Calculated properties

Task: estimate the r2SCAN+rVV10 result for Na2(HPO3F)2·5H2O (C2/c).
Answer: H 1s orbital occupancy per atom 0.4, hydrogen 1s band centre (filled states only, valence band top at zero) -5.95 eV, P 3p orbital occupancy per atom 1.1, phosphorus 3p band centre (filled states only, valence band top at zero) -4.84 eV, O 2p orbital occupancy per atom 5.0 and oxygen 2p band centre (filled states only, valence band top at zero) -2.45 eV

Q: What does r2SCAN give for Ca2MgPt3Ge4 (P-4m2)?
A: The Pt 5d orbital occupancy per atom is 9.1, the Pt 5d-band center vs. E_F (occupied states) is -3.83 eV, the Ge 4s orbital occupancy per atom is 1.6, the Ge 4s-band center vs. E_F (occupied states) is -8.94 eV, the Ge 4p orbital occupancy per atom is 3.2 and the Ge 4p-band center vs. E_F (occupied states) is -3.33 eV.

Task: estimate the r2SCAN result for orthorhombic Hf2GaGe3 (Amm2, no. 38).
Answer: Ge 4s orbital occupancy per atom 1.3, Ge 4s-band center vs. E_F (occupied states) -8.88 eV, Ge 4p orbital occupancy per atom 2.7 and Ge 4p-band center vs. E_F (occupied states) -3.61 eV

Task: estimate the r2SCAN+rVV10 result for cubic La3GaBr3 (Pm-3m, no. 221).
Answer: Ga 4p orbital occupancy per atom 2.2, Ga 4p-band center vs. E_F (occupied states) -1.40 eV, Br 4p orbital occupancy per atom 5.2 and Br 4p-band center vs. E_F (occupied states) -6.04 eV

Q: What does r2SCAN give for trigonal TiPd2Zn2In (P-3m1, no. 164)?
A: The Ti 3d orbital occupancy per atom is 3.0, the Ti 3d-band center vs. E_F (occupied states) is -1.63 eV, the Pd 4d orbital occupancy per atom is 9.4, the Pd 4d-band center vs. E_F (occupied states) is -3.39 eV, the Zn 3d orbital occupancy per atom is 10 and the Zn 3d-band center vs. E_F (occupied states) is -7.45 eV.

Q: What does r2SCAN give for cubic MgIrCuGa (F-43m, no. 216)?
A: The Ga 4p orbital occupancy per atom is 2.8 and the Ga 4p-band center vs. E_F (occupied states) is -4.20 eV.

Task: estimate the r2SCAN result for monoclinic SrF3 (P21/m, no. 11).
Answer: F 2p orbital occupancy per atom 5.5 and fluorine 2p band centre (filled states only, valence band top at zero) -1.18 eV

Task: estimate the r2SCAN result for monoclinic NiCo2Te4 (C2/m, no. 12).
Answer: Te 5p orbital occupancy per atom 4.2 and Te 5p-band center vs. E_F (occupied states) -3.98 eV